formula  symmetry  case  functional  remark  substitution energy [eV]
α-CNb2  No. 62  Pb_{Nb} defect (site 2 of 2), 1 in every 16 substituted  vdW-DF3-opt1  doubtful: it includes the strain energy of another functional's geometry  4.13
Ag2O4P  No. 70  S_{P} defect, 1 in every 6 substituted  BEEF-vdW  doubtful: it includes the strain energy of another functional's geometry  2.31
Sr9Sn3O2  P-3m1  Sb substituting for Sn (site 2 of 2), 1 in 6  PET-OMat-S (machine-learned potential)  -  -0.41
CdPb4Te5  No. 12  Al_{Pb} defect (site 2 of 2), 1 in every 12 substituted  PET-OMat-S (machine-learned potential)  -  0.39